{"formula": "4H-SiC", "sg": "P63mc", "case": "Os on Si's site, 4H polytype, charge 0, on the Si site with 4 C at 1.89 to 1.90 Å", "xc": "r2SCAN", "remark": "such values missed their lab check; the frozen core may make Si's shifts 10 to 20% too large", "ΔEB(Si 2p) relative to the perfect crystal (initial state, mean of 11 atoms 3.1 Å from the defect centre) [eV]": -0.05}